Ta2Be (I4/mcm), (101) slab, 9.4 Å film
functional: GGA-PBEsol
surface energy: 3.08 J/m2

LiBeP (P4/nmm), (100) surface, 9.0 Å film
functional: PBE+D3(BJ)
remark: doubtful: it includes the strain energy of another functional's geometry
surface energy: 1.12 J/m2